Calculated properties

According to DFT-LDA, IrP2 (P2_1/c) has a calculated band gap Eg of 0.8 eV. When it is measured, the optical gap is 1.0 eV (arsenopyrite, powder, 295 K, approximate, diffuse reflectance).
At the HSE level, cubic double perovskite Sr2AlNbO6 shows a calculated energy separation between the highest filled and lowest empty states of 4.583 eV.
According to r²SCAN, the (110) surface of BaSr2Pd2 (Cmc21) (13.2 Å film) has a nearest-neighbor distance averaged over all atoms of 2.970 Å, a slab thickness between the outermost nuclei of 12.72 Å and a shortest interatomic distance of 2.744 Å.
According to GGA-PBEsol, the (001) surface of AmI2 (P21/c) (15.2 Å film) has a nearest-neighbor distance averaged over all atoms of 3.123 Å, a slab thickness between the outermost nuclei of 14.67 Å and a shortest interatomic distance of 3.010 Å.
According to r²SCAN, an In atom occupying a Cu lattice site in L12 PdCu3 (Pm-3m) (1 in 24) has a density of electronic states g(E) within roughly 0.4 eV on either side of the Fermi level of 0.287 states/eV per atom.
According to HSE, a (11-20) slab of In2CoNiSb2 (R3m) (8.7 Å film) (remark: doubtful: it includes the strain energy of another functional's geometry) has a γ_surf of 0.8 J/m^2.
At the DFT-LDA level, Zr4RuRh (P4/mmm) shows a density of electronic states g(E) within roughly 0.2 eV on either side of the Fermi level of 0.829 states/eV per atom.
According to MACE-MPA-0 (machine-learned potential), Hf4Mn2Fe5Co (C2/m) has a S-wave velocity of the polycrystalline material of 2.414 km s⁻¹ and a Debye temperature ΘD from the average sound velocity of 332.4 K.